* beta-Ga2O3 (C2/m, #12), complex formed by a Li-on-Ga substitution and an Al-on-Ga substitution, charge 0, spin 1, on the Ga site with 4 O at a mean 1.84 Å and the Ga site with 6 O at a mean 2.00 Å, about C1 symmetry, nucleus: Ga with 4 O at 1.81 to 1.90 Å, 4.69 Å from the atom with the most spin: PBEsol on HSE06 geometries ⁶⁹Ga quadrupole coupling constant -19.7 MHz, net spin within the atom's Voronoi cell -0.004 electrons
* gallium nitride GaN, complex formed by a Li-on-Ga substitution and an Al-on-Ga substitution, charge -1, spin 1/2, about C1 symmetry, nucleus: Ga with 4 N at 1.93 to 1.96 Å, 1.94 Å from the atom with the most spin, the lower in isotropic coupling's size of 2 such: DD-PBE0 on HSE06 geometries ⁶⁹Ga quadrupole coupling constant 15.2 MHz, net spin within the atom's Voronoi cell -0.005 electrons